DFT results

Calculations on the (11-20) facet of rhombohedral Al1 O3 Y1 (space group #167) (10.6-Å-thick slab) with GGA-PBE yield an ionization potential of 6.45 eV.

Calculations on Cs2Ca2BrCl5 (space group I4/mmm) with GGA-PBE yield an average volume per atom of 33.6 Å³/atom.

Calculations on orthorhombic Ge1 O4 Si1 (space group #65) with SevenNet-l3i5+D3(BJ) (machine-learned potential) yield an average volume per atom of 8.6 Å³/atom.

Calculations on V_{Ga} (q = 0) in orthorhombic Al1 Ga1 N1 P1 (space group #25) (32-atom cell, chemical potentials of the pure elements) with GGA-PBE (remark: doubtful: it includes the strain energy of another functional's geometry) yield a ΔE_f of 2.05 eV.

Calculations on trigonal As1 F1 Pt1 (space group #156) with r2SCAN+rVV10 yield a reciprocal of the direction-averaged inverse hole effective mass of 0.402 m0.

Calculations on Pb substituting for Al in AlVC2 (space group P63mc) (1 in 8) with GGA-PBEsol (remark: doubtful) yield a total magnetic moment per cell of 0.499 μB and a largest on-site spin moment of 0.056 μB.

With PET-OMat-S (machine-learned potential), we obtain for the (10-10) surface of VMoN2 (space group P-3m1) (9.7 Å film) a surface energy per unit area of 1.86 J/m2.

Calculations on a sheet of Bi2Sb2SeTe5 (space group Cm) (2 layers) with HSE06@PBE yield a theoretical energy band gap of 0.61 eV.